Calculated properties

Q: What does SCAN+rVV10 give for TiSn₃O₈ (space group C222)?
A: The formation energy referenced to the I41/amd phases of TiO₂ and SnO₂ is 16.80 meV atom⁻¹.